Relaxed structures from a DFT study of Be on C's site next to N on C's site in C (Fd-3m)

They can include metastable forms, forms that only their symmetry keeps from distorting, and reference structures, such as a clean host or a free molecule. Many lattices were held, and may come from another functional. Learned potentials proposed many of the starting structures, and made any amorphous part.

A supercell with the defect (1 Be, 214 C and 1 N atoms, net moment 1 μB), relaxed in HSE06:
216
Lattice="0 0 10.6793 0 -10.6793 0 10.6793 0 0" pbc="T T T"
C 0.442 -10.236 0.445
C 4.005 -10.236 0.445
C 7.568 -10.237 0.445
C 5.799 -8.469 0.445
C 9.345 -8.455 0.446
C 4.093 -6.764 0.373
C 7.566 -6.674 0.445
C 9.342 -4.894 0.444
N 2.153 -4.823 0.367
C 0.432 -3.102 0.438
C 7.567 -3.112 0.445
C 2.224 -1.333 0.444
C 5.785 -1.335 0.446
C 9.342 -1.333 0.443
C 2.221 -8.46 0.45
C 0.447 -6.671 0.454
C 5.79 -4.89 0.45
C 4.001 -3.117 0.454
C 6.681 -9.35 1.336
C 10.225 -9.355 1.337
C 3.114 -9.347 1.336
C 4.902 -7.572 1.336
C 8.455 -7.565 1.335
C 6.677 -5.784 1.336
C 10.232 -5.786 1.334
C 1.318 -3.988 1.312
C 8.455 -4.004 1.334
C 3.116 -2.223 1.334
C 6.685 -2.215 1.337
C 10.229 -2.219 1.334
C 1.334 -0.445 1.334
C 4.895 -0.445 1.335
C 8.455 -0.445 1.335
C 1.315 -7.588 1.352
Be 3.056 -5.726 1.359
C 4.918 -3.984 1.352
C 2.224 -10.237 2.226
C 5.786 -10.236 2.226
C 9.34 -10.239 2.224
C 0.426 -8.475 2.223
C 4.002 -8.459 2.227
C 7.566 -8.456 2.226
C 5.789 -6.672 2.227
C 9.344 -6.676 2.226
C 0.451 -4.904 2.216
C 7.568 -4.894 2.226
C 2.235 -3.12 2.216
C 5.806 -3.095 2.223
C 9.345 -3.114 2.224
C 0.445 -1.336 2.224
C 4.007 -1.334 2.226
C 7.57 -1.331 2.224
C 2.164 -6.759 2.266
C 4.089 -4.833 2.266
C 1.331 -9.351 3.117
C 4.894 -9.345 3.115
C 8.454 -9.346 3.116
C 3.1 -7.579 3.121
C 6.676 -7.564 3.115
C 10.23 -7.57 3.116
C 1.33 -5.8 3.117
C 4.909 -5.77 3.121
C 8.456 -5.785 3.115
C 3.131 -3.999 3.117
C 6.681 -4.001 3.117
C 10.239 -4.005 3.109
C 1.335 -2.229 3.109
C 4.9 -2.22 3.116
C 8.457 -2.224 3.115
C 3.115 -0.446 3.115
C 6.677 -0.444 3.116
C 10.234 -0.447 3.115
C 0.444 -10.238 4.006
C 4.005 -10.236 4.007
C 7.565 -10.234 4.005
C 2.227 -8.47 4.016
C 5.784 -8.454 4.004
C 9.342 -8.457 4.006
C 0.435 -6.677 4.012
C 4.003 -6.672 3.997
C 7.567 -6.675 4.007
C 2.231 -4.9 3.996
C 5.8 -4.897 4.016
C 9.347 -4.896 4.003
C 0.449 -3.118 4.001
C 4.007 -3.105 4.012
C 7.569 -3.114 4.006
C 2.227 -1.338 4.003
C 5.787 -1.333 4.006
C 9.346 -1.336 4.005
C 3.113 -9.352 4.901
C 6.674 -9.344 4.895
C 10.234 -9.346 4.895
C 1.334 -7.568 4.896
C 4.893 -7.563 4.891
C 8.454 -7.566 4.896
C 3.116 -5.786 4.89
C 6.682 -5.783 4.901
C 10.23 -5.787 4.898
C 1.339 -4.008 4.889
C 4.898 -4.004 4.896
C 8.457 -4.004 4.894
C 3.117 -2.221 4.898
C 6.676 -2.225 4.895
C 10.236 -2.226 4.893
C 1.334 -0.448 4.894
C 4.896 -0.445 4.896
C 8.455 -0.445 4.895
C 2.225 -10.238 5.788
C 5.785 -10.234 5.785
C 9.344 -10.235 5.784
C 0.445 -8.456 5.786
C 4.005 -8.455 5.785
C 7.564 -8.455 5.785
C 2.225 -6.675 5.782
C 5.785 -6.674 5.785
C 9.343 -6.675 5.787
C 0.446 -4.896 5.782
C 4.005 -4.895 5.783
C 7.568 -4.895 5.788
C 2.226 -3.115 5.782
C 5.786 -3.114 5.786
C 9.346 -3.115 5.783
C 0.445 -1.336 5.783
C 4.005 -1.333 5.787
C 7.565 -1.335 5.784
C 1.334 -9.344 6.676
C 4.895 -9.344 6.674
C 8.454 -9.344 6.674
C 3.115 -7.564 6.674
C 6.674 -7.564 6.674
C 10.234 -7.565 6.675
C 1.335 -5.785 6.672
C 4.894 -5.785 6.674
C 8.455 -5.784 6.675
C 3.115 -4.005 6.672
C 6.674 -4.004 6.676
C 10.234 -4.004 6.671
C 1.335 -2.225 6.671
C 4.895 -2.225 6.675
C 8.454 -2.225 6.673
C 3.114 -0.445 6.675
C 6.674 -0.445 6.674
C 10.234 -0.445 6.673
C 0.445 -10.233 7.564
C 4.005 -10.236 7.563
C 7.565 -10.234 7.564
C 2.225 -8.452 7.566
C 5.786 -8.456 7.563
C 9.345 -8.455 7.564
C 0.445 -6.673 7.564
C 4.005 -6.675 7.564
C 7.566 -6.675 7.563
C 2.224 -4.894 7.561
C 5.782 -4.895 7.566
C 9.343 -4.894 7.561
C 0.443 -3.113 7.559
C 4.004 -3.114 7.564
C 7.564 -3.114 7.564
C 2.224 -1.333 7.561
C 5.785 -1.335 7.564
C 9.344 -1.334 7.563
C 10.229 -5.784 8.448
C 1.331 -4.001 8.446
C 3.114 -2.219 8.448
C 3.114 -9.348 8.451
C 6.674 -9.344 8.454
C 10.234 -9.343 8.454
C 1.334 -7.56 8.459
C 4.895 -7.565 8.454
C 8.454 -7.565 8.454
C 3.114 -5.784 8.454
C 6.678 -5.783 8.451
C 4.89 -4.004 8.459
C 8.453 -4.004 8.452
C 6.673 -2.225 8.454
C 10.233 -2.223 8.451
C 1.334 -0.444 8.452
C 4.895 -0.445 8.454
C 8.454 -0.444 8.454
C 2.224 -10.235 9.343
C 5.786 -10.237 9.343
C 9.344 -10.233 9.343
C 0.446 -8.453 9.346
C 4.007 -8.467 9.335
C 7.567 -8.456 9.343
C 5.796 -6.677 9.335
C 9.344 -6.674 9.343
C 0.431 -4.889 9.331
C 7.565 -4.894 9.343
C 2.219 -3.101 9.331
C 5.783 -3.115 9.346
C 9.341 -3.112 9.34
C 0.442 -1.331 9.34
C 4.004 -1.334 9.343
C 7.564 -1.335 9.343
C 2.23 -6.665 9.351
C 3.994 -4.9 9.352
C 1.335 -9.346 10.235
C 4.896 -9.347 10.235
C 8.455 -9.344 10.233
C 3.115 -7.568 10.24
C 6.677 -7.566 10.235
C 10.237 -7.561 10.233
C 1.317 -5.762 10.22
C 4.898 -5.785 10.24
C 8.454 -5.784 10.233
C 3.092 -3.987 10.22
C 6.676 -4.005 10.235
C 10.226 -4.001 10.23
C 1.331 -2.216 10.23
C 4.891 -2.227 10.233
C 8.453 -2.223 10.233
C 3.115 -0.444 10.233
C 6.674 -0.446 10.233
C 10.233 -0.444 10.233
